Formula & Symmetry & Case & Theory & Remark & γ$_{surf}$ [J/m2] \\
\hline
YPd$_2$Si & P6$_3$/mmc & (10$\bar{1}$0) slab, film 14.7 angstroms in thickness & r2SCAN & - & 1.71 \\
La$_6$PSb$_5$ & C2/m & (010) slab, film 20.3 angstroms in thickness & HSEsol & doubtful: it includes the strain energy of another functional's geometry & 1.04 \\
L10 VRh & - & (110) slab, film 15.3 angstroms in thickness & r2SCAN+rVV10 & - & 3.09 \\
GaAl$_4$P$_2$Sb$_3$ & Cm & (010) slab, film 6.2 angstroms in thickness & r2SCAN+rVV10 & doubtful: it includes the strain energy of another functional's geometry & 0.85 \\
GdSeO$_3$Cl & Pnma & (010) slab, film 7.0 angstroms in thickness & MACE-MPA-0 (machine-learned potential) & - & 0.35 \\
Mg$_2$CdN$_2$ & I4/mmm & (110) slab, film 8.8 angstroms in thickness & HSE06 & doubtful: it includes the strain energy of another functional's geometry & 0.52 \\
ScTi$_2$PtN & I4/mcm & (100) slab, film 8.5 angstroms in thickness & r2SCAN & - & 2.10 \\
Au$_2$Ag & Pnma & (100) slab, film 5.8 angstroms in thickness & r2SCAN+SOC & - & 1.13 \\
TiRhGe & P6$_3$/mmc & (11$\bar{2}$0) slab, film 8.6 angstroms in thickness & PBEsol & - & 1.92 \\
AgPb$_2$ClBr$_4$ & C2/m & (100) slab, film 17.8 angstroms in thickness & MS1 & doubtful: it includes the strain energy of another functional's geometry & 0.14 \\
SrGa5 & P6/mmm & (11-20) surface, 9.1 Å film & HSEsol & doubtful: it includes the strain energy of another functional's geometry & 0.72 \\
Au$_5$Ag$_4$In$_2$ & Pbam & (100) slab, film 10.5 angstroms in thickness & PBEsol & - & 0.99 \\
Sr$_2$CuCrO$_3$S & P4/nmm & (100) slab, film 9.7 angstroms in thickness & HSE06 & - & 0.94 \\
Ni6In2C & Fm-3m & (111) surface, 4.3 Å film & PET-OMat-S (machine-learned potential) & - & 1.27 \\
Mo$_2$RhNi & I4/mmm & (100) slab, film 7.5 angstroms in thickness & rMS-RPBEl & doubtful: it includes the strain energy of another functional's geometry & 2.76 \\
Pb2STe & R3m & (11-20) surface, 8.5 Å film & LDA & - & 0.39 \\
Y$_3$AgZn$_2$ & P4/mmm & (110) slab, film 10.0 angstroms in thickness & r2SCAN+D3(BJ) & - & 1.35 \\
SrGa$_2$Al & Pnma & (001) slab, film 17.2 angstroms in thickness & PBEsol & - & 0.88 \\
IrIn2O6 & P42/mnm & (001) surface, 4.9 Å film & r2SCAN+D3(BJ) & doubtful: it includes the strain energy of another functional's geometry & 1.94 \\
GeSb$_2$Te$_4$ & R$\bar{3}$m & (10$\bar{1}$1) slab, film 7.3 angstroms in thickness & PBEsol & - & 0.34 \\
ScPd$_2$Cu & I4/mmm & (100) slab, film 4.0 angstroms in thickness & LDA & doubtful: it includes the strain energy of another functional's geometry & 2.08 \\
VCo$_2$NiSi$_5$ & P3m1 & (11$\bar{2}$0) slab, film 5.6 angstroms in thickness & PBEsol & doubtful: the cells may differ in a second way, such as a distortion that only some of them made, so their differences needn't come from the stated change & 2.16 \\
GeTe$_2$ & I$\bar{4}$2d & (110) slab, film 12.3 angstroms in thickness & LDA & - & 0.40 \\
RuSn$_4$ & Ccce & (010) slab, film 11.8 angstroms in thickness & r2SCAN+rVV10 & doubtful: it includes the strain energy of another functional's geometry & 0.89 \\